Calculated properties

| formula | space group | system | method | remark | magnetic moment [μ_B/atom] |
|---|---|---|---|---|---|
| Co5 Ir1 Mo1 Ta1 | #38 | +2% biaxial strain in the (001) plane | DFT-r2SCAN | doubtful | 0.5 |
| NiO | Fm-3m | - | DFT-PBEsol | not the ground state; doubtful | 0.3 |
| EuRh2Si | P63/mmc | - | PBE+U | - | 1.7 |
| S1 Se2 Te3 V3 | - | 2D sheet | DFT-PBEsol | - | 0.3 |
| Fe1 Ni2 Rh1 | #216 | - | DFT-PBEsol | - | 1.2 |
| CaCu3Ru4O12 | Im-3 | - | DFT-PBE | - | 0.2 |
| antifluorite K<sub>2</sub>ReBr<sub>6</sub> | - | +2.4% biaxial strain in the (001) plane, other dimensions held | DFT-PBEsol | not the ground state | 0.3 |
| Ni1 O6 V2 | - | 2D sheet, +1.5% biaxial strain in its plane | DFT-PBEsol | - | 0.2 |
| Mn1 Te1 | #119 | at 6 GPa | DFT-HSE06 | - | 0.0 |
| CaCl2-type VO<sub>2</sub> | #58 | - | PBE+D2 | - | 0.3 |
| Al7 Fe16 Y6 | #225 | - | DFT-PBE | - | 0.9 |
| As4 Co1 Cr3 | #10 | - | revPBE | - | 0.9 |
| Fe2 Ni1 | #164 | - | PW91 | - | 2.0 |
| Li3V3NbO8 | C2/m | -1.5% biaxial strain in the (001) plane | DFT-PBEsol | - | 0.1 |
| MnFe2Ni3 | C2/m | -1.5% biaxial strain in the (100) plane, other dimensions held | BLYP | - | 1.5 |
| Cl6 Mn1 Sn1 | #146 | - | DFT-HSE06 | - | 0.6 |